Computed values

crystal & symmetry & system & theory & result \\
\hline
Ca3CoC4 & C2/m & +1% biaxial strain in the (100) plane & r²SCAN & longest distance from Co to its first shell of neighbours 1.801 Å; strain normal to the (100) plane -0.995 % \\
MnCoPtNi & Pmmm & -1.5% biaxial strain in the (001) plane & r²SCAN & longest distance from Co to its first shell of neighbours 2.625 Å; strain normal to the (001) plane 1.592 % \\
Ti$_{2}$Rh$_{2}$Co$_{3}$Ni & Fmmm & - & r²SCAN & longest distance from Co to its first shell of neighbours 2.595 Å \\